We ran HSE06 on r2SCAN geometries on a Zn atom (bonded to 4 O; 3.90 Å from the defect) at an O vacancy (charge +2; the missing O was bonded to 1 Ga and 3 Zn; nearest metals Ga at 2.1 Å, Zn at 2.4 Å, Zn at 2.4 Å, Zn at 2.6 Å and Zn at 2.9 Å) in amorphous indium gallium zinc oxide with an atomic ratio of In:Ga:Zn = 1:3:6 (remark: such values missed their lab check; a learned potential made the glass; includes a lasting rearrangement of the glass) and found that its ⁶⁷Zn quadrupole coupling constant (C_Q) is -34.4 MHz.
When a Zn atom (bonded to 4 O at 1.89 to 2.17 Å) in indium zinc oxide (amorphous, 1 In per 2 Zn) (non-defective cell, melt-quench realization 2) is calculated with r2SCAN with semicore states (remark: such values missed their lab check; a learned potential made the glass), the ⁶⁷Zn quadrupole coupling constant (C_Q) is 26.9 MHz.